Simulation summary

the Boltzmann equation for a metal (on r²SCAN's electron-phonon coupling, with PBEsol's spin-orbit correction) gives A15 Ta3Sb an electron mean free path λ (300 K) of 5.0 nm, an intrinsic (phonon-limited) resistivity ρ at 300 K of 100.42 μΩ cm, a line resistivity at 8 nm linewidth and 300 K (square cross-section, r2SCAN with any spin-orbit coupling correction) of 135.0 μΩ cm, a r2SCAN Drude scattering time τ of electrons at 300 K, including any SOC correction of 14.1 fs, a maximum-to-minimum directional resistivity ratio from r2SCAN with any spin-orbit coupling correction of 1.00 and a lowest principal value of ρ_e-ph at 300 K from r2SCAN with any correction for spin-orbit interaction of 100.42 μΩ cm.

phonons alone in PBEsol, at 300 K gives epsilon-Ti2N in P42/mnm an electron mean free path λ (300 K) of 6.5 nm.

phonons alone in PBEsol, at 300 K gives In2SbSe in P4/mmm, #123 an electron mean free path λ (300 K) of 8.0 nm.

phonons alone in PBEsol, at 300 K gives Sc4As3S in Cmmm, #65 an electron mean free path λ (300 K) of 13.5 nm.

the Boltzmann equation for a metal (on r²SCAN's electron-phonon coupling, with PBEsol's spin-orbit correction) gives half-Heusler BiAuCa an electron mean free path λ (300 K) of 27.9 nm, a phonon-limited electrical resistivity at 300 K (r2SCAN, including any spin-orbit correction) of 43.10 μΩ cm, a line resistivity at 8 nm linewidth and 300 K (square cross-section, r2SCAN with any spin-orbit coupling correction) of 148.8 μΩ cm, a r2SCAN Drude scattering time τ of electrons at 300 K, including any SOC correction of 47.8 fs, a maximum-to-minimum directional resistivity ratio from r2SCAN with any spin-orbit coupling correction of 1.00 and a lowest principal value of ρ_e-ph at 300 K from r2SCAN with any correction for spin-orbit interaction of 43.10 μΩ cm.

phonons alone in PBEsol, at 300 K gives osbornite (TiN) an electron mean free path λ (300 K) of 4.5 nm.

phonons alone in PBEsol, at 300 K gives YSc2O4 in Cmcm an electron mean free path λ (300 K) of 6.6 nm.

phonons alone in PBEsol, at 300 K gives In3SnO6 in R-3 an electron mean free path λ (300 K) of 22.5 nm.

phonons alone in PBEsol, at 300 K predicts that NbInS2 in P-6m2, #187 has an electron mean free path λ (300 K) of 7.2 nm.

phonons alone in r²SCAN, at 300 K predicts that Ti5ScN4 in C2/m, #12 has an electron mean free path λ (300 K) of 4.8 nm and an intrinsic (phonon-limited) resistivity ρ at 300 K of 39.90 μΩ cm.

phonons alone in PBEsol, at 300 K gives In3GeO6 in R-3 an electron mean free path λ (300 K) of 17.0 nm.

phonons alone in PBEsol, at 300 K gives rocksalt HfN in Fm-3m, #225 an electron mean free path λ (300 K) of 6.1 nm.

phonons alone in PBEsol, at 300 K gives Bi4In4K3 in C2/m, #12 an electron mean free path λ (300 K) of 3.0 nm.

phonons alone in PBEsol, at 300 K gives Ge5Se6 in C2/m, #12 an electron mean free path λ (300 K) of 2.6 nm.

phonons alone in r²SCAN, at 300 K gives β-Ca an electron mean free path λ (300 K) of 15.7 nm and a phonon-limited electrical resistivity at 300 K (r2SCAN, including any spin-orbit correction) of 9.06 μΩ cm.

phonons alone in PBEsol, at 300 K gives CrB-type NbB an electron mean free path λ (300 K) of 17.0 nm.

phonons alone in PBEsol, at 300 K gives alpha-ThSi2-type LaSi2 an electron mean free path λ (300 K) of 6.5 nm.

phonons alone in PBEsol, at 300 K predicts that antiperovskite InSc3N in Pm-3m, #221 has an electron mean free path λ (300 K) of 10.8 nm.

phonons alone in r²SCAN, at 300 K gives AlAg8 in I4/mmm, #139 an electron mean free path λ (300 K) of 23.2 nm and a phonon-limited electrical resistivity at 300 K (r2SCAN, including any spin-orbit correction) of 4.52 μΩ cm.

phonons alone in PBEsol, at 300 K predicts that Zr4C3O in Cmmm, #65 has an electron mean free path λ (300 K) of 9.8 nm.

phonons alone in r²SCAN, at 300 K gives Sr3Ga8 in Immm an electron mean free path λ (300 K) of 8.02 nm and a phonon-limited electrical resistivity at 300 K (r2SCAN, including any spin-orbit correction) of 33.11 μΩ cm.

the Boltzmann equation for a metal (on r²SCAN's electron-phonon coupling, with PBEsol's spin-orbit correction) gives half-Heusler PdMgSb an electron mean free path λ (300 K) of 11.2 nm, a phonon-limited electrical resistivity at 300 K (r2SCAN, including any spin-orbit correction) of 11.23 μΩ cm, a line resistivity at 8 nm linewidth and 300 K (square cross-section, r2SCAN with any spin-orbit coupling correction) of 23.6 μΩ cm, a r2SCAN Drude scattering time τ of electrons at 300 K, including any SOC correction of 11.9 fs, a maximum-to-minimum directional resistivity ratio from r2SCAN with any spin-orbit coupling correction of 1.00 and a lowest principal value of ρ_e-ph at 300 K from r2SCAN with any correction for spin-orbit interaction of 11.23 μΩ cm.

the Boltzmann equation for a metal (on r²SCAN's electron-phonon coupling, with PBEsol's spin-orbit correction) predicts that Zn4OsSc5 in P4/mmm, #123 has an electron mean free path λ (300 K) of 5.5 nm, an intrinsic (phonon-limited) resistivity ρ at 300 K of 24.77 μΩ cm, a line resistivity at 8 nm linewidth and 300 K (square cross-section, r2SCAN with any spin-orbit coupling correction) of 32.8 μΩ cm, a r2SCAN Drude scattering time τ of electrons at 300 K, including any SOC correction of 10.6 fs, a maximum-to-minimum directional resistivity ratio from r2SCAN with any spin-orbit coupling correction of 1.17 and a lowest principal value of ρ_e-ph at 300 K from r2SCAN with any correction for spin-orbit interaction of 22.35 μΩ cm.

phonons alone in PBEsol, at 300 K predicts that In2AsS in P4/mmm, #123 has an electron mean free path λ (300 K) of 11.4 nm.

phonons alone in PBEsol, at 300 K predicts that Zr2N in P42/mnm has an electron mean free path λ (300 K) of 7.2 nm.

phonons alone in r²SCAN, at 300 K predicts that Nb5Ba2O9 in P4/mmm, #123 has an electron mean free path λ (300 K) of 14.1 nm and an intrinsic (phonon-limited) resistivity ρ at 300 K of 23.87 μΩ cm.

phonons alone in PBEsol, at 300 K predicts that Bi8Pt3Rh in P2/m, #10 has an electron mean free path λ (300 K) of 11.5 nm.

phonons alone in PBEsol, at 300 K predicts that Sc3CO2 in Immm has an electron mean free path λ (300 K) of 12.3 nm.

the Boltzmann equation for a metal (on r²SCAN's electron-phonon coupling, with PBEsol's spin-orbit correction) predicts that rocksalt ScSb in Fm-3m, #225 has an electron mean free path λ (300 K) of 28.2 nm, an intrinsic (phonon-limited) resistivity ρ at 300 K of 17.91 μΩ cm, a line resistivity at 8 nm linewidth and 300 K (square cross-section, r2SCAN with any spin-orbit coupling correction) of 65.5 μΩ cm, a r2SCAN Drude scattering time τ of electrons at 300 K, including any SOC correction of 41.0 fs, a maximum-to-minimum directional resistivity ratio from r2SCAN with any spin-orbit coupling correction of 1.00 and a lowest principal value of ρ_e-ph at 300 K from r2SCAN with any correction for spin-orbit interaction of 17.91 μΩ cm.

phonons alone in r²SCAN, at 300 K gives Nb2Ba3O7 in I4/mmm, #139 an electron mean free path λ (300 K) of 12.4 nm and an intrinsic (phonon-limited) resistivity ρ at 300 K of 20.39 μΩ cm.

the Boltzmann equation for a metal (on r²SCAN's electron-phonon coupling, with PBEsol's spin-orbit correction) predicts that Sn3Rh2 in P63/mmc, #194 has an electron mean free path λ (300 K) of 9.5 nm, an intrinsic (phonon-limited) resistivity ρ at 300 K of 15.78 μΩ cm, a line resistivity at 8 nm linewidth and 300 K (square cross-section, r2SCAN with any spin-orbit coupling correction) of 25.3 μΩ cm, a r2SCAN Drude scattering time τ of electrons at 300 K, including any SOC correction of 11.4 fs, a maximum-to-minimum directional resistivity ratio from r2SCAN with any spin-orbit coupling correction of 2.74 and a lowest principal value of ρ_e-ph at 300 K from r2SCAN with any correction for spin-orbit interaction of 12.44 μΩ cm.

phonons alone in PBEsol, at 300 K predicts that Cd7Cs3 in Cmmm, #65 has an electron mean free path λ (300 K) of 2.0 nm.